Calculated properties

V3Ga2 intermetallic (P4/mbm), (100) slab, thickness t = 6.5 Å by BEEF-vdW → density of states within about 0.2 eV of the Fermi level 1.089 states/eV per atom
Ir8Cu intermetallic (I4/mmm), (110) slab, thickness t = 11.4 Å by HSE06 → work function 5.71 eV
S2 Si1 (P21/c), substitutional Sn impurity at the Si site (SnSi), site fraction 1/12 by HISS → calculated widest gap near the Fermi level 4.327 eV, calculated gap between filled and empty levels 4.327 eV
Ba2 Ge1 N4 Si1 (I-4) by TASK → median energy of the optical transitions 8.555 eV
MoCu (P4/mmm), V substituting for Mo, 1 in 16 by PBEsol → density of states within about 0.4 eV of the Fermi level 0.693 states/eV per atom
SrO (strontium oxide) (P63/mmc), (10-11) slab, thickness t = 6.0 Å by r²SCAN → ionization potential 4.62 eV
Ag3PtAlGa intermetallic (Pm) by r²SCAN → volume 16.2 Å³/atom
TiTaIn2 intermetallic (P4/mmm) by SevenNet-0 (machine-learned potential) → elastic constant C11 118.2 GPa, elastic constant C12 122.6 GPa, elastic constant C13 102.6 GPa, elastic constant C33 137.7 GPa, elastic constant C44 35.16 GPa